Σ3 (112)[1-10] symmetric tilt grain boundary in fcc Ir / LAK + Landauer transport (remark: the same calculation in r2SCAN missed its lab check) / specific resistance: 0.607 fΩ m² / mean electron reflection probability: 54.4 % / Landauer conductance per area: 0.8954 ×10¹⁵ S/m²